DFT results

We ran LC-ωPBE-D3(BJ)/SMD//B3LYP-D4 on H3PO4-promoted aqueous hydrolysis of the Si–H bond in a SiH2(SiH3)-H cluster representing silicon (1 M etchant, +3 explicit H2O, direct reaction, no adduct formed) (remark: this method missed its lab check) and found that its Gibbs energy barrier at 25 °C (largest rise from the reactants or any minimum reached first) is 132.2 kJ/mol and its log10 of the Eyring rate per bond in s⁻¹ (25 °C, 1 mol/L of etchant) is -10.4.

When the aqueous cleavage of the Si-N bond of Si(SiH3)3-NHSiH3 (a cluster model of silicon-rich nitride) by HF with H3O⁺ (3 further explicit waters, etchant at 1 mol/L, its parts already together, associative path) is calculated with LC-ωPBE-D3(BJ)/SMD//B3LYP-D4 (remark: this method missed its lab check; ωB97M-V's Si-N barriers are far below those from measured etch rates), the Gibbs energy barrier at 25 °C (largest rise from the reactants or any minimum reached first) is 13.4 kJ/mol and the log10 of the Eyring rate per bond in s⁻¹ (25 °C, 1 mol/L of preassociated etchant) is 10.4.

When Si(OH)3–OSiH3 + H3O⁺(aq) (Si–O acid hydrolysis, SiO2 cluster model) (6 extra explicit H2O, [etchant] = 1 M, associative pathway) is calculated with PBE0-D3(BJ)/SMD//B3LYP-D4 (remark: this method missed its lab check; probably too high, as the hydronium must stay beside the bond), the Gibbs energy barrier at 25 °C (largest rise from the reactants or any minimum reached first) is 73.0 kJ/mol and the log10 of the Eyring rate per bond in s⁻¹ (25 °C, 1 mol/L of etchant) is 0.0.

We ran ωB97M-V/SMD//B3LYP-D4 on the combined attack of HF and H3O⁺ on a ZrF3-OZr(OH)3 cluster representing ZrO2 with Zr–O bond rupture in aqueous medium (microsolvated by 3 additional H2O, c(preassociated etchant) = 1 mol/L, entering ligand first adds to the metal center) (remark: this method missed its lab check; the metal has fewer neighbors than in many solids, so may react far more easily than its film; the metal may hold too few waters; ωB97M-V's barriers on metals are below measured ones; forms with a further bridge, which can be much lower, were left out) and found that its Gibbs energy barrier at 25 °C (largest rise from the reactants or any minimum reached first) is 40.7 kJ/mol and its log10 of the Eyring rate per bond in s⁻¹ (25 °C, 1 mol/L of preassociated etchant) is 5.7.

We ran r2SCAN-D4/SMD//B3LYP-D4 on cleavage of the SiF2-Si back bond (the Si-Si bond) by aqueous F⁻ and NH4⁺ on an edge of a ten-atom Si cluster capped with H, representing a Si(100) face (explicit solvation by 3 extra waters, 1 molar etchant in preassociated form, associative channel) (remark: this method missed its lab check) and found that its Gibbs energy barrier at 25 °C (largest rise from the reactants or any minimum reached first) is 45.2 kJ/mol and its log10 of the Eyring rate per bond in s⁻¹ (25 °C, 1 mol/L of preassociated etchant) is 4.9.

We ran ωB97M-V/SMD//B3LYP-D4 on the aqueous cleavage of the Si-N bond of SiF2-NH in the ring SiF2NH(SiH2NH) (a cluster model of silicon nitride) by water (helped by H3PO4) (3 further explicit waters, etchant at 1 mol/L, an alternative to the lowest path found, associative path) (remark: this method missed its lab check; ωB97M-V's Si-N barriers are far below those from measured etch rates) and found that its Gibbs energy barrier at 25 °C (largest rise from the reactants or any minimum reached first) is 83.6 kJ/mol.

We ran ωB97M-V/C-PCM//B3LYP-D4 on the aqueous oxidation of the Si-Sb bond of Si(OH)3-SbH2 (a cluster model of antimony-doped silicon) by peracetic acid (3 further explicit waters, etchant at 1 mol/L, one-step oxidation) (remark: this method missed its lab check) and found that its Gibbs energy barrier at 25 °C (largest rise from the reactants or any minimum reached first) is 78.9 kJ/mol and its log10 of the Eyring rate per bond in s⁻¹ (25 °C, 1 mol/L of etchant) is -1.0.

When the aqueous cleavage of the Ge-O bond of Ge(SiH3)3-OH (a cluster model of SiGe) by HF with H3O⁺ (3 further explicit waters, etchant at 1 mol/L, its parts already together, associative path) is calculated with ωB97M-V/SMD//B3LYP-D4 (remark: this method missed its lab check; rough, as its top isn't a saddle), the Gibbs energy barrier at 25 °C (largest rise from the reactants or any minimum reached first) is 27.6 kJ/mol and the log10 of the Eyring rate per bond in s⁻¹ (25 °C, 1 mol/L of preassociated etchant) is 7.9.

We ran r2SCAN-D4/SMD//B3LYP-D4 on H2O2/F⁻ oxidation of the Ge-H bond in the SiGe cluster model Ge(SiH3)3-H, in water (3 more explicit waters, c(etchant) = 1 mol/L, etchant preassembled, oxidation in one step) (remark: this method missed its lab check; B3LYP-D4 and ωB97M-V disagree, so the saddle may be misplaced; ωB97M-V's barriers for Ge and SiGe are far above those from measured etch rates) and found that its Gibbs energy barrier at 25 °C (largest rise from the reactants or any minimum reached first) is 86.5 kJ/mol and its log10 of the Eyring rate per bond in s⁻¹ (25 °C, 1 mol/L of preassociated etchant) is -2.4.

When MoO2(OH)–OMoO2OH + H2O (aqueous Mo–O cleavage, MoO3 cluster model) (neat H₂O, hydrolytic route, 2 added explicit H₂O) is calculated with PBE0-D3(BJ)/SMD//B3LYP-D4 (remark: this method missed its lab check; the metal has fewer neighbors than in many solids, so may react far more easily than its film; the metal may hold too few waters; ωB97M-V's barriers on metals are below measured ones; forms with a further bridge, which can be much lower, were left out), the Gibbs energy barrier at 25 °C (largest rise from the reactants or any minimum reached first) is 39.5 kJ/mol and the log10 of the Eyring rate per bond in s⁻¹ (25 °C, in pure water) is 5.9.

When Si-B bond cleavage of the [SiF3-BH3]⁻ cluster (model of Si:B) by HF2⁻ (aq) (3 extra explicit H2O, [etchant] = 1 M, associative pathway) is calculated with r2SCAN-D4/SMD//B3LYP-D4 (remark: this method missed its lab check; continuum solvation is poor at so high a charge), the Gibbs energy barrier at 25 °C (largest rise from the reactants or any minimum reached first) is 88.3 kJ/mol and the log10 of the Eyring rate per bond in s⁻¹ (25 °C, 1 mol/L of etchant) is -2.7.

When the reaction Si(OH)3-Si(SiH3)3 + F⁻ (Si-Si cleavage, aqueous, Si cluster model) (3 extra explicit H2O, [etchant] = 1 M, associative pathway) is calculated with PBE0-D3(BJ)/SMD//B3LYP-D4 (remark: this method missed its lab check), the Gibbs energy barrier at 25 °C (largest rise from the reactants or any minimum reached first) is 47.3 kJ/mol and the log10 of the Eyring rate per bond in s⁻¹ (25 °C, 1 mol/L of etchant) is 4.5.